| Compound | Symmetry | Case | Theory | Remark | Ordinary weak-field Hall coefficient at 295 K (negative if electron-like) (field along a) [×10⁻¹⁰ m³/C] | Ordinary weak-field Hall coefficient at 295 K (negative if electron-like) (field along b) [×10⁻¹⁰ m³/C] | Ordinary weak-field Hall coefficient at 295 K (negative if electron-like) (field along c) [×10⁻¹⁰ m³/C] | Ordinary weak-field Hall coefficient at 295 K (negative if electron-like) (averaged over directions) [×10⁻¹⁰ m³/C] |
|---|---|---|---|---|---|---|---|---|
| LaPtAl | #62 | r²SCAN geometry, b < a < c setting | LAK + Boltzmann transport with a constant relaxation time | the same calculation in r2SCAN missed its lab check on Hall coefficients for a constant mean free path; the mean Hall coefficient's sign depends on the scattering that is assumed | 12.0 | -12.1 | 6.74 | 2.21 |